Simulation summary

DFT (PBEsol) gives monoclinic SnGe₂Si₃N₈ (Pm, no. 6) (ε = -3% along [100], all other strain components zero) a theoretical smallest direct gap of 2.767 eV.